{"compound": "alpha-Al2O3", "space_group": "R-3c, No. 167", "system": "Ir_Al center, charge +2, spin 1, about C1 symmetry, nucleus: O with 3 Al at 1.88 to 2.04 Å and 1 Ir at 1.95 Å, 1.95 Å from the atom with the most spin", "method": "PBEsol on HSE06 geometries", "isotropic ¹⁷O hyperfine coupling a [MHz]": -2.48, "axial ¹⁷O hyperfine coupling b (A∥ = a + 2b) [MHz]": -7.87, "net spin on the atom (in its Voronoi cell) [electrons]": 0.097}